DFT results

formula & symmetry & case & method & result \\
\hline
tetragonal ZrAu$_5$P & P4/mmm, #123 & - & GGA-PBEsol & formation enthalpy -0.13 eV/atom \\
orthorhombic NbVFe & Imma, #74 & -2.4% biaxial strain in the (010) plane & r2SCAN meta-GGA & unit cell dimension a 4.779 Å; lattice parameter b 5.157 Å; cell parameter along the c axis 6.493 Å; ρ 8.288 g cm⁻³; average nearest-neighbor distance ⟨d$_{NN}$⟩ 2.505 Å; smallest first-neighbour distance of niobium 2.733 Å \\
cubic Ba$_3$AsCl$_3$ & Pm-3m, #221 & - & PET-OMAD-S (machine-learned potential) & bulk modulus K 29 GPa \\
orthorhombic Au$_2$NiAg$_3$In$_2$ & C222, #21 & - & SevenNet-0 (machine-learned potential) & polycrystalline shear modulus in the Voigt-Reuss-Hill approximation 10.00 GPa; aggregate Young's modulus Y (VRH) 29.00 GPa; highest phonon frequency at q = 0 for the cell used in the calculation 155.6 cm^-1; energy relative to the composition-weighted average of AuAg$_2$In and AuNi$_2$In in their I-4m2 forms 31.31 meV per atom; Poisson's ratio ν$_H$ in the Hill approximation 0.450; aggregate compressional wave velocity V$_P$ 3.088 km s⁻¹ \\